Computed values

formula & symmetry & method & shear modulus [GPa] & E [GPa] \\
\hline
hexagonal TiTa₂S₆ & P6₃/mcm, #193 & DFT-r2SCAN & 24 & 60 \\
orthorhombic Sc₃RhS₆ & Fdd2, #43 & r²SCAN+rVV10 & 39 & 97 \\